DFT results

optB88-vdW run on Au4BaIn6 (space group P-6m2, #187), neutral Au-on-In antisite (AuIn) (11-fold site), 33-atom cell, from the pure elements (remark: doubtful: it includes the strain energy of another functional's geometry) finished: formation energy = -0.09 eV
r²SCAN run on Zr2MnPt9 (space group P4/mmm), neutral Pt vacancy (site 3 of 4), 24-atom cell, from the pure elements finished: formation energy = 2.19 eV
HSE06 run on AlNb3V8 (space group P3m1, #156), neutral Al-on-Nb antisite (Al_{Nb}) (next to 1 Al, 3 Nb and 12 V), 36-atom cell, from the pure elements (remark: doubtful: it includes the strain energy of another functional's geometry) finished: formation energy = 0.34 eV
MS0 run on AsHfPZr (space group R3m, #160), neutral interstitial P (P_{i}), 28-atom cell, from the pure elements (remark: doubtful: it includes the strain energy of another functional's geometry) finished: formation energy = 3.06 eV
r2SCAN+rVV10 run on Mn2Cr3FeO8 (space group R-3m), neutral Cr vacancy, 28-atom cell, from the pure elements finished: formation energy = 6.46 eV
rMS-RPBEl run on SSe2Te3Zn6 (space group Cm, #8), neutral S-on-Te antisite (STe) (site 2 of 3), 24-atom cell, from the pure elements (remark: doubtful: it includes the strain energy of another functional's geometry) finished: formation energy = -0.48 eV
HSE06 run on CoCuMgO4 (space group Imma, #74), neutral missing O atom (VO) (4-fold site), 28-atom cell, from the pure elements (remark: doubtful: it includes the strain energy of another functional's geometry) finished: formation energy = 2.01 eV
GGA-PBEsol run on Be2Zn4SSe5 (space group P3m1), neutral Be-on-Zn antisite (site 1 of 4), 48-atom cell, from the pure elements finished: formation energy = -0.29 eV
MACE-MPA-0+D3(BJ) (machine-learned potential) run on O4Rb2Zn3 (space group C2/c, #15), neutral missing O atom (VO) (site 1 of 2), 36-atom cell, from the pure elements finished: formation energy = 4.37 eV
WC run on Ti4RuNi3Si4 (space group Pm), neutral Si-on-Ti antisite (site 2 of 4), 24-atom cell, from the pure elements (remark: doubtful: it includes the strain energy of another functional's geometry) finished: formation energy = 2.39 eV
HSE06 run on Ge9Si7 (space group Cm, #8), neutral missing Si atom (VSi) (site 1 of 7), 48-atom cell, Si-rich (remark: doubtful: it includes the strain energy of another functional's geometry) finished: formation energy = 3.52 eV
GGA-PBEsol run on CaLa5S8 (space group I-4), neutral Ca-on-La antisite (site 1 of 2), 28-atom cell, from the pure elements finished: formation energy = 0.04 eV
AM05 run on Ge4SSeTe2 (space group R3m), neutral Ge-on-S antisite, 32-atom cell, from the pure elements (remark: doubtful: it includes the strain energy of another functional's geometry) finished: formation energy = 1.49 eV
r²SCAN run on MgNiPdSc (space group F-43m, #216), neutral missing Mg atom (VMg), 32-atom cell, from the pure elements finished: formation energy = 2.29 eV
rVV10 run on S3Se5TaW3 (space group Pm, #6), neutral missing W atom (VW) (next to 1 S and 5 Se), 24-atom cell, from the pure elements finished: formation energy = 3.96 eV
r²SCAN run on Ga3Al5As8 (space group Cm), neutral As-on-Ga antisite (site 2 of 2), 64-atom cell, from the pure elements finished: formation energy = 2.36 eV
MS0 run on Ca4Cu3Zn (space group Pmm2, #25), neutral interstitial C atom (C_{i}), 32-atom cell, from the pure elements (remark: doubtful: it includes the strain energy of another functional's geometry) finished: formation energy = 1.86 eV
PET-MAD-S 1.6 (machine-learned potential) run on Cd2HgTe3 (space group Cm, #8), neutral missing Cd atom (VCd) (site 2 of 4), 36-atom cell, from the pure elements finished: formation energy = 2.43 eV
r²SCAN run on Cu2HgSiS2Se2 (space group C2), neutral S vacancy, 32-atom cell, from the pure elements finished: formation energy = 2.00 eV
HSE06 run on Cr2MnO8W (space group Cmmm, #65), neutral missing O atom (VO) (next to 2 Cr and 1 Mn), 24-atom cell, from the pure elements (remark: not the ground state; doubtful: it includes the strain energy of another functional's geometry) finished: formation energy = 1.99 eV
r2SCAN+SOC run on AsGaPt5 (space group P4/mmm, #123), neutral interstitial H atom (H_{i}), 28-atom cell, from the pure elements finished: formation energy = 2.23 eV
PET-OMat-S (machine-learned potential) run on Mo2CoNi (space group P4/mmm), neutral Co-on-Mo antisite, 32-atom cell, from the pure elements finished: formation energy = 0.29 eV
r²SCAN run on MgRu6As4 (space group P-6m2), neutral Ru vacancy (11-fold site), 33-atom cell, from the pure elements finished: formation energy = 0.79 eV
r2SCAN+SOC run on Y8ZnP3Te4 (space group R-3m), neutral Y vacancy (next to 3 P and 3 Te), 32-atom cell, from the pure elements (remark: doubtful: it includes the strain energy of another functional's geometry) finished: formation energy = 3.35 eV
GGA-PBEsol run on Ge5Si2Sn5 (space group Cm, #8), neutral Si-on-Ge antisite (SiGe) (next to 2 Ge and 2 Sn), 36-atom cell, from the pure elements (remark: doubtful: it relaxed to a cell whose proportions differ from the given one's by over 8%) finished: formation energy = 0.12 eV
r2SCAN+SOC run on CaInZn (space group Pnma, #62), neutral missing Ca atom (VCa), 24-atom cell, from the pure elements (remark: doubtful: it includes the strain energy of another functional's geometry) finished: formation energy = 2.41 eV
r²SCAN run on C2Ge7Sn (space group I-4m2, #119), neutral missing Ge atom (VGe) (site 2 of 4), 50-atom cell, from the pure elements finished: formation energy = 0.42 eV
HSE06 run on Co3FeSi4 (space group R3, #146), neutral missing Fe atom (VFe), 32-atom cell, from the pure elements (remark: doubtful: it includes the strain energy of another functional's geometry) finished: formation energy = 0.79 eV
r²SCAN run on Ge7Si5Sn2 (space group P1, #1), neutral Ge-on-Si antisite (GeSi) (site 1 of 5), 28-atom cell, from the pure elements finished: formation energy = -0.04 eV
HSE06 run on CaNbPd6 (space group P4/mmm, #123), neutral missing Ca atom (VCa), 32-atom cell, from the pure elements (remark: doubtful: it includes the strain energy of another functional's geometry) finished: formation energy = 3.69 eV
r2SCAN+rVV10 run on RbMnO2 (space group P-1), neutral Rb vacancy (7-fold site), 24-atom cell, from the pure elements (remark: not the ground state) finished: formation energy = 2.42 eV
HSE06 run on LaCu2GaSn (space group P4/nmm), neutral Ga-on-Sn antisite, 30-atom cell, from the pure elements (remark: doubtful: it includes the strain energy of another functional's geometry) finished: formation energy = 0.20 eV